With MACE-MPA-0 (machine-learned potential), we obtain for a neutral H interstitial in rock-salt zirconium nitride (32-atom cell, N-rich) a formation energy E$_{f}$ of 0.87 eV.